{"compound": "Sr2CuGaO3S", "space_group": "P4/nmm", "method": "r2SCAN", "ε_∞": 4.88, "ε_0 − ε_∞": 10.2, "refractive index": 2.21, "Δn": 0.108, "reflectance R (hν < E_g)": 0.142, "electronic part of the polarisability (α_el) [Å³ per formula unit]": 15.8}